| Crystal | Symmetry | Case | measured | Theory | Result |
|---|---|---|---|---|---|
| BaCdZnBi2 | Cmc21 | - | - | MACE-MPA-0 (machine-learned potential) | formation energy -0.35 eV/atom |
| Pb2CdBeSe4 | P3m1 | - | - | PET-MAD-S 1.6 (machine-learned potential) | formation energy -0.54 eV/atom |
| C18H4I4N4S4 | P-1 | under 6 GPa | - | HSE06 | calculated band gap 1.76 eV |
| BaRhAsO6 | P-31c | - | - | vdW-DF-C09 | largest spin moment on one atom 0.924 μB |
| MoPt3Cu2 | P4/mmm | -0.5% biaxial strain parallel to (001) | - | PBEsol+SOC | density of states within about 0.2 eV of the Fermi level 0.656 states/eV per atom |
| Ag5Al6 | Immm | - | - | AM05 | density of states within about 0.4 eV of the Fermi level 0.338 states/eV per atom |
| InAl6P7 | R3m | uniaxial strain ε = -2% along [11-20] | - | SevenNet-l3i5 (machine-learned potential) | energy relative to the unstrained cell 2.882 meV/atom; uniaxial stress, positive in tension -2.145 GPa |
| Y3SiN | Cmcm | - | - | PBEsol | formation energy -1.10 eV/atom |
| ZnCdHg4S2Se4 | Cm | - | - | PET-MAD-S 1.6 (machine-learned potential) | volume 27.1 Å³/atom |
| In3Bi3Te5Se | Cm | - | - | r²SCAN | shear modulus (Hill average) 10.77 GPa; Young's modulus (Hill average) 27.57 GPa; Poisson's ratio (Hill average) 0.280; longitudinal speed of sound in a polycrystal 2.286 km/s; transverse speed of sound in a polycrystal 1.264 km/s |
| Cu2HgSiS2TeSe | P1 | -3% biaxial strain parallel to (001) | - | PBEsol | mean electron effective mass 0.08 m_e |
| Ba4PbO5 | I4 | fixed Sr4PbO5 cell | - | DD-RSH-CAM | calculated band gap 3.34 eV |
| C2P2O6S2 | C2/c | under 6 GPa | - | r2SCAN+D3(BJ) | hole mass (harmonic mean over directions) 0.944 m_e |
| C3H9ClSi | P21/m | - | - | r2SCAN+D3(BJ) | mean electron effective mass 0.54 m_e |
| GeF4 (germanium tetrafluoride) | C2/c | +3% biaxial strain parallel to (010) | - | HSE06+BSE | binding energy of the lowest direct exciton 3.934 eV; energy of the lowest bright exciton 5.172 eV; refractive index at 589 nm with excitons 1.426 |
| In2Ga3P5 | Imm2 | -0.8% biaxial strain parallel to (100) | - | r2SCAN+D4 | mean electron effective mass 0.39 m_e |
| CO2 | Fm-3m | at 4 GPa | - | BEEF-vdW | calculated band gap 0.00 eV |
| HfScIr2 | Fm-3m | - | - | PBEsol | density of states within about 0.4 eV of the Fermi level 0.699 states/eV per atom |
| Co21Ga2B6 | Fm-3m | at 4 GPa | - | PBEsol+DMFT | calculated band gap 0.00 eV |
| MgSnTe2 | P4/nmm | - | - | PBEsol | shear modulus (Hill average) 29.96 GPa; Young's modulus (Hill average) 74.41 GPa; elastic constant C11 83.79 GPa; elastic constant C12 43.13 GPa; elastic constant C13 14.37 GPa; elastic constant C33 121.4 GPa |
| Mg2Zn2S3Se | R3m | - | - | PBEsol | hole mass (harmonic mean over directions) 0.576 m_e; median energy of the optical transitions 6.152 eV |
| Hf2Zr2Al3 | P6/mmm | -1% biaxial strain parallel to (0001) | - | r²SCAN | volume 19.1 Å³/atom |
| Sn4S5Se2Te | P3m1 | -2.25% axial strain along [11-20] at fixed cross-section | - | r2SCAN+D3(BJ) | mean distance to the nearest neighbour 2.617 Å; shortest distance from Sn to its first shell of neighbours 2.573 Å; longest distance from Sn to its first shell of neighbours 2.886 Å |
| Li3BiO4 | I-43m | fixed Li3NbO4 cell | - | SevenNet-0 (machine-learned potential) | shear modulus (Hill average) 42.54 GPa; Young's modulus (Hill average) 112.9 GPa; elastic constant C11 149.8 GPa; elastic constant C12 87.93 GPa; elastic constant C44 52.68 GPa; Poisson's ratio (Hill average) 0.327 |
| Na5CuN2 | I4/mmm | under 4 GPa | - | r²SCAN | lattice constant a 6.430 Å; lattice constant c 7.993 Å; density 2.075 g/cm³; mean distance to the nearest neighbour 2.095 Å; shortest distance from Na to its first shell of neighbours 2.176 Å; longest distance from Na to its first shell of neighbours 2.280 Å |
| La3Pd4Cu4 | Immm | uniaxial strain ε = +0.5% along [100] | - | PBEsol | density of states within about 0.4 eV of the Fermi level 0.454 states/eV per atom; energy relative to the unstrained cell 0.123 meV/atom; uniaxial stress, positive in tension 0.450 GPa |
| PtAg2CuSn2 | Immm | - | - | r²SCAN | density of states within about 0.2 eV of the Fermi level 0.342 states/eV per atom |
| FeGa3 (iron trigallide) | P42/mnm | shear strain of +4.5% between the [100] and [001] directions | - | r²SCAN | calculated smallest direct gap 0.894 eV |
| Mo3Ti2Se7Te3 | P3m1 | - | - | vdW-DF2 | density of states within about 0.4 eV of the Fermi level 0.571 states/eV per atom |
| CdZn4S2Se3 | R3m | ε_biax = +2.4% in the (0001) plane, all other strains zero | - | HSE06 | calculated smallest direct gap 2.188 eV; energy relative to the unstrained cell 10.88 meV/atom; mean in-plane stress, positive in tension 3.308 GPa |
| MnCo2Al | Fm-3m | -0.8% biaxial strain parallel to (110) | unstrained MnCo2Al (Fm-3m): saturation moment per atom 1 μB | r²SCAN | net magnetic moment 1.02 μB/atom |
| HfSn3S6Se2 | P3m1 | -3% biaxial strain parallel to (10-10) | - | HSE03 | calculated smallest direct gap 1.271 eV |